| Crystal | Symmetry | System | Theory | Result |
|---|---|---|---|---|
| YLuH2O2S2 | Pm | - | MS-PBEl | formation energy -2.01 eV/atom |
| ZrMoN2 | Pnma | B substituting for N (next to 3 Mo and 3 Zr), 1 in 16 | DFT-PBEsol | ΔE$_{sub}$ 1.53 eV |
| InNi$_2$Te | Pbcm, #57 | neutral Te$_{\mathrm{In}}$, 32-atom cell | optPBE-vdW | density of states N(E) averaged over approximately E$_F$ ± 0.4 eV 0.569 states/eV per atom |
| SeTe$_4$Zn$_5$ | I-4m2, #119 | - | DFT-PBEsol | average electron effective mass 0.08 m_0 |
| CsKNa$_2$Se$_2$ | P4mm, #99 | - | DFT-PBEsol | average electron effective mass 0.24 m_0 |
| TeV$_3$ | Pm-3n, #223 | Fe$_{\mathrm{V}}$, 1 in 24 | SevenNet-0 (machine-learned potential) | ΔE$_{sub}$ 0.21 eV |
| AsLaNRu(100) surface | P4/nmm, #129 | 8.1 Å film | HSEsol | density of states N(E) averaged over approximately E$_F$ ± 0.2 eV 0.235 states/eV per atom |
| Ru$_2$TaTi | Cmmm, #65 | neutral v$_{\mathrm{Ta}}$ (next to 8 Ru, 4 Ta and 2 Ti), 24-atom cell, from the pure elements | r2SCAN+SOC | formation enthalpy 1.21 eV |